Computed values

Task: estimate the LDA result for Mn substituting for Al at the Σ5 (210)[001] symmetric tilt grain boundary in CsCl-type RuAl (0.84 solute atoms per nm²).
Answer: Mn dopant magnetic moment 2.43 Bohr magnetons

Q: What does LDA give for Mn at the Σ5(001) twist GB in fcc Cu (substituting for Cu, 3.13 solute atoms per nm²)?
A: The Mn dopant magnetic moment is 3.67 Bohr magnetons.

Q: What does PBEsol give for Mn substituting for Al at the Σ7 (321)[-111] symmetric tilt grain boundary in CsCl-type NiAl (3.26 solute atoms per nm²)?
A: The Mn dopant magnetic moment is 3.43 Bohr magnetons.